MoI₄ adsorbate on a Mo/Si-terminated (110) slab of tetragonal MoSi₂ by rev-vdW-DF2 -> zero-point energy change on adsorption 0.02 eV, net Bader charge on the adsorbate -0.80 e, work function change on adsorption (one adsorbate per 1.25 nm²) 0.21 eV, highest harmonic wavenumber of the adsorbate 213 cm-1
opening of the surface-bound cyclo[BBB] ring into an adsorbed BBB chain on the (0001) face of ruthenium by rev-vdW-DF2 -> B-B distance in the transition state (breaking bond) 2.13 Å, magnitude of the transition state's imaginary frequency (rigid slab) 258 cm-1, net Bader charge on the adsorbate in the transition state -0.22 e, zero-point correction to the forward barrier -0.02 eV